Calculated properties

According to M05-2X, Br2 O2 Sm1 Y1 [Imma, orthorhombic] has a largest spin moment on one atom of 4.937 μB.
At the MN15-L level, Cu3 Ni1 [Pm-3m, cubic] (lattice fixed to that of NiPt3) shows a largest spin moment on one atom of 0.139 μB.
According to HSE, Ca1 F6 In1 V1 [P312, trigonal] (uniaxial ε_[0001] = -2.25%, ε⊥ = 0) has a largest spin moment on one atom of 1.661 μB, an energy relative to the unstrained cell of 0.811 meV/atom and a uniaxial stress, positive in tension of -0.634 GPa.
At the r²SCAN level, Br5 Cs2 Mo1 O1 [I4mm, tetragonal] ((001) in-plane biaxial strain of +3%) shows a largest spin moment on one atom of 0.478 μB, an energy relative to the unstrained cell of 2.591 meV/atom and a mean in-plane stress, positive in tension of 0.369 GPa.
At the PBE0 level, Br5 Ni1 Rb2 [I4mm, tetragonal] (lattice fixed to that of Cs2NiBr5) shows a largest spin moment on one atom of 1.019 μB.
At the HSE level, NaRhF6 [R-3] shows a largest spin moment on one atom of 1.364 μB.
At the r²SCAN0 level, Br4 Cd1 V1 [C2/m, monoclinic] shows a largest spin moment on one atom of 2.737 μB.
At the HISS level, S5 Se1 Sn2 V1 [P3m1, trigonal] shows a largest spin moment on one atom of 1.878 μB.
According to GGA-PBEsol, Cr1 Ga1 O8 V2 [C2/m, monoclinic] has a largest spin moment on one atom of 2.353 μB.
According to PBEsol+U, Br2 Cl4 Mn1 Rb2 [I4/mmm, tetragonal] (lattice fixed to that of K2MnCl4Br2) has a largest spin moment on one atom of 3.509 μB.
According to r²SCAN, RuAlCl6 [R-3m] (-2% uniaxial strain along [0001]) (remark: not the ground state) has a largest spin moment on one atom of 0.748 μB.
At the HSE level, Mn2 Sb2 Sr1 [P-3m1, trigonal] ((0001) in-plane biaxial strain of +2%) (remark: not the ground state; doubtful: it relaxed to a cell whose proportions differ from the given one's by over 8%) shows a largest spin moment on one atom of 4.713 μB, an energy relative to the unstrained cell of 6.946 meV/atom and a mean in-plane stress, positive in tension of 1.811 GPa.
According to HSE, F6 Mo1 Sr1 [C2/m, monoclinic] has a largest spin moment on one atom of 1.258 μB.
At the TM level, Ca3 O4 V1 [P2/c, monoclinic] shows a largest spin moment on one atom of 2.400 μB.
At the GGA-PBEsol level, Co1 F6 Pt1 [R-3, rhombohedral] shows a largest spin moment on one atom of 2.587 μB.
At the r²SCAN+D3(BJ) level, F5 Sr1 Ti1 [C2/c, monoclinic] (pressurized to 6 GPa) shows a largest spin moment on one atom of 0.741 μB.